Calculated properties

Ag2ClBr (Fmm2), (100) surface, 16.8 Å film
functional: PBEsol
theoretical band-gap energy: 1.38 eV

CaLa2Zn (P4mm), neutral Zn vacancy, 32-atom cell, from the pure elements
functional: HSE06
remark: doubtful: it includes the strain energy of another functional's geometry
energy of formation: 0.82 eV

YZn2Ga2 (I4/mmm)
functional: PBEsol
ΔHf: -0.45 eV/atom

Mg3MoO6 (#146), Au incorporated on the Mg sublattice (site 2 of 3), with 4.76% gold
functional: r2SCAN
length of lattice vector a: 5.145 Å
lattice parameter c: 13.87 Å
average distance from the dopant site to its 6 nearest neighbors: 2.247 Å
volume change per atom: 1.265 %

Ti3Rh2Pt2 (#12)
functional: PET-OMat-S (machine-learned potential)
mean atomic volume: 15.3 Å3/atom

Sn4Cd4S4Te3Se (#42)
functional: MACE-MPA-0 (machine-learned potential)
remark: doubtful: the cell and its end members may not have kept one structure
energy of mixing ΔE_mix (reference states: SnCdSSe and SnCdSTe, both in space group Pmmn): 1.177 meV per atom

CaMg6Zn6 (P6/mmm), (10-11) surface, 12.6 Å film
functional: optB88-vdW
remark: doubtful
electronic density of states near the Fermi level (within about 0.2 eV): 0.363 states/eV per atom

TaWV2S8 (#25)
functional: rVV10
electronic density of states near the Fermi level (within about 0.4 eV): 0.471 states/eV per atom
spin polarization ratio near the Fermi energy: -11.71 %
maximum site-projected spin moment: 1.035 Bohr magnetons

Ta5Mn4Fe (#123), (110)-oriented surface, slab thickness = 4.3 Å
functional: HSE06
remark: doubtful: it includes the strain energy of another functional's geometry
E_surf: 2.54 J/m²

HfMoN2 (Pnma), (010) surface, 4.5 Å film
functional: HSE06
remark: doubtful: it includes the strain energy of another functional's geometry
E_surf: 2.50 J/m²

Zr2PdAl, (110)-oriented slab, thickness: approx. 11 Å
functional: PBEsol
electronic density of states near the Fermi level (within about 0.2 eV): 0.798 states/eV per atom

AgInSeTe (#160), (11-20)-oriented surface, slab thickness = 4.4 Å
functional: MACE-MPA-0 (machine-learned potential)
E_surf: 0.14 J/m²